Computed values

compound; case; method; remark; result
SiH3CH3(ads) on TaSi2(10-12) (Si-term., 7.9 CH3/nm² preadsorbed); surface cell area 1.53 nm²; rev-vdW-DF2; "this method missed its lab check on clean surfaces; the surface itself rearranges; the layer rearranges into a lower form than its reference; an adsorbed state may be short-lived"; adsorption energy (negative if bound) -0.11 eV
atomic Cl adsorbed on Si-terminated NiSi2(111) precovered with 8.7 Cl per nm²; 1.15 nm² cell; rev-vdW-DF2; "this method missed its lab check on clean surfaces; the surface itself rearranges; the layer rearranges into a higher form than its reference, and a lower one may exist"; "adsorption energy (negative if bound) -2.30 eV; change in adsorption energy from the clean surface (positive if weaker) 1.27 eV"
CH3 adsorbate on Ru(10-15) predosed with 1.2 dmpd per square nanometre; 1.69 nm² cell, dmpd: 2,4-dimethylpentadienyl; r2SCAN+rVV10//rev-vdW-DF2; the same calculation in rev-vdW-DF2 missed its lab check on clean surfaces; adsorption energy (negative if bound) -2.39 eV
AlCl3* on Al/Ir-terminated IrAl(110) precovered with 2.9 CH2CHCH2/nm²; surface cell area 1.02 nm²; optB88-vdW//rev-vdW-DF2; the same calculation in rev-vdW-DF2 missed its lab check on clean surfaces; "adsorption energy (negative if bound) -2.52 eV; change in adsorption energy from the clean surface (positive if weaker) -0.44 eV"
CO2 adsorbed on hydroxylated bixbyite In2O3(111), with 3.4 bridging OH per nm²; coverage 0.56 per nm², intact; r2SCAN+rVV10; "not checked against measurements; a bond of the surface opens"; adsorption energy (negative if bound) -1.01 eV
MoI4 adsorbed on Si-terminated tetragonal MoSi2(112) precovered with 16.9 Si per nm²; 1.24 nm² cell; rev-vdW-DF2; "this method missed its lab check on clean surfaces; the surface itself rearranges; the layer rearranges into a lower form than its reference; the layer has a lower arrangement that the search missed"; adsorption energy (negative if bound) -3.55 eV
Ti(NMe2)4 adsorbed on GaN(0001), with OH on three in four of the top Ga atoms and H2O on the rest; 0.95 intact molecules per nm²; ωB97M-V//r2SCAN+rVV10; "not checked against measurements; the slab has an unscreened polarization field; the surface is metastable, as it has a lower form; at best metastable, as a reacted form is lower in r2SCAN+rVV10"; adsorption energy (negative if bound) -0.82 eV
SiH3N(CH3)2 adsorbed on Si-terminated IrSi(011) (axes b < a < c) with 19.1 Ir per nm² adsorbed beforehand; surface cell area 1.57 nm²; RPBE//rev-vdW-DF2; "the same calculation in rev-vdW-DF2 missed its lab check on clean surfaces; it may split as it lands"; adsorption energy (negative if bound) -0.54 eV